compound  symmetry  case  method  remark  defect formation energy [eV]
Ga2AlN3  I-4m2  neutral Ga vacancy, 30-atom cell, from the pure elements  DFT (PBE)  doubtful: it includes the strain energy of another functional's geometry  7.26
1T-titanium disulfide  P-3m1  neutral S vacancy (V_S), 27-atom supercell, Ti-rich conditions  r2SCAN+rVV10  doubtful: it includes the strain energy of another functional's geometry  0.00
SiGe5N8  Pm  neutral Cu interstitial defect (Cu_i), 28-atom cell, chemical potentials of the pure elements  MACE-MPA-0 (machine-learned potential)  -  2.03
211 MAX phase vanadium aluminum carbide  -  neutral Al antisite on the vanadium site (Al_V), 32-atom cell, chemical potentials of the pure elements  r2SCAN meta-GGA  -  1.51
NbW2MoSe8  Pmm2  neutral O interstitial defect (O_i), 24-atom cell, chemical potentials of the pure elements  DFT (PBE)  doubtful: it includes the strain energy of another functional's geometry  -0.01
AlP  Imm2  neutral O interstitial, under -1% of biaxial strain in the (110) plane, 32-atom cell, Al-rich  DFT (PBE)  doubtful: it includes the strain energy of another functional's geometry  -1.39
SnSi2  Cm  neutral Sn vacancy (V_Sn), 30-atom supercell, Sn-rich conditions  r2SCAN meta-GGA  doubtful: it includes the strain energy of another functional's geometry  3.89
Ag  Fm-3m  neutral N interstitial, 27-atom cell, from the pure elements  MACE-MPA-0 (machine-learned potential)  -  3.25
NaS2  I-42d  neutral S vacancy (2-fold site), 24-atom cell, Na-rich  SevenNet-0 (machine-learned potential)  -  -0.64
Cu3PS4  Pmn21  neutral H interstitial, 32-atom cell, from the pure elements  DFT (PBEsol)  -  1.37
Ni2GeSi  Pmm2  neutral H interstitial defect (H_i), 32-atom cell, chemical potentials of the pure elements  PET-OMAD-S (machine-learned potential)  -  0.13
Ti4Si3Ge  Fmmm  neutral Ge vacancy, 32-atom cell, from the pure elements  LAK  doubtful: it includes the strain energy of another functional's geometry  1.65